Simulation summary

dielectric-dependent PBE0 run on Ta0.7Si0.3O2.35 gate dielectric on GaN (remark: a learned potential made the glass) finished: calculated insulator bandgap Eg = 6.186 eV
r2SCAN+rVV10 run on V(110) on MgGeO3(11-1) (remark: this method failed a lab check: work of separation) finished: work of separation (WoS) = 3.36 J/m2
r2SCAN+rVV10 run on Nb4O5(100) on Sc2Te3(001) finished: shortest film–substrate distance = 1.93 angstrom, interface dipole Δ = -0.92 eV
r2SCAN+rVV10 run on LaMg(110) on LaLuO3(100) finished: shortest film–substrate distance = 2.27 angstrom, interface dipole Δ = 1.49 eV